HSE06 predicts that Fr2Ga2P2O (C2/m) has a theoretical Eg^dir of 1.887 eV. EAM (force field) gives Al3NiPt4 (I4/mmm) (remark: doubtful: it relaxed to a cell whose proportions differ from the given one's by over 8%) a GH of 61.00 GPa, a polycrystalline Young's modulus (Hill) of 166.6 GPa, an ω_max(Γ) of the simulation cell of 329.8 cm-1, a VRH Poisson's ratio of 0.365, a polycrystalline longitudinal sound velocity of 4.671 km s⁻¹ and an aggregate shear-wave velocity VS of 2.152 km s⁻¹. r²SCAN+SOC predicts that Pb2CdSeSTe (Cm) (remark: doubtful: it includes the strain energy of another functional's geometry) has a formation energy referenced to the P3m1 phases of Pb2CdSe2Te and Pb2CdS2Te of 2.808 meV/atom. r²SCAN predicts that Nb4Cu (Fmmm) (remark: without LO-TO splitting) has an ω_max(Γ) of 222 cm-1. r²SCAN+rVV10 predicts that Ca2La2Rh (P4/mmm) has a density of states N(E) averaged over approximately EF ± 0.2 eV of 0.877 states/eV per atom. PBEsol predicts that MoPtAl2 (P4/mmm) (under biaxial strain of -3% in the (001) plane) has a lowest optical phonon frequency at Γ (imaginary shown as negative) of 118.1 cm-1. optB88-vdW+U gives MnPtSe4 (P-1) a net magnetization of 0.00 μB/atom. LDA gives NaCuS (P-6m2) (remark: doubtful: the gap is so narrow that the bands may be inverted) an electron band mass of 0.10 m₀. HSE06 predicts that Na2VI3F (Immm) has a V/N of 28.9 A^3/atom. HSE06 gives RhPt (R-3m) (remark: without LO-TO splitting) an ω_max(Γ) of 237 cm-1. r²SCAN gives AgLaRu2Ge2 (P4mm) (remark: doubtful) a phonon-limited basal-plane resistivity at 300 K of 50.95 μΩ·cm, a c-axis resistivity due to electron-phonon scattering at 300 K of 176.1 μΩ·cm, an electron-phonon coupling strength λ of 0.283 and an electronic mean free path at T = 300 K of 6.479 nm. BEEF-vdW gives InGa2Te2 (Cm) a density of states N(E) averaged over approximately EF ± 0.4 eV of 0.370 states/eV per atom.